Simulation summary

Formula & Symmetry & Theory & High-frequency relative permittivity & Minimum optical phonon frequency at q = 0 [cm⁻¹] & ω_max(Γ) with LO–TO splitting [cm⁻¹] \\
\hline
tetragonal CuIn₃Sb₂Te₂ & P-4m2, No. 115 & HSEsol & 11.73 & 39 & 199 \\
pyrochlore Hg₂Nb₂O₇ & - & r2SCANh & 6.22 & -113 & 891 \\
monoclinic KNb₃O₈ & P2₁/c, No. 14 & hybrid DFT (HSE06) & 4.27 & 41 & 946 \\
tetragonal Pr₂Ti₂O₅S₂ & I4/mmm, No. 139 & r2SCANh & 5.76 & 47 & 1051 \\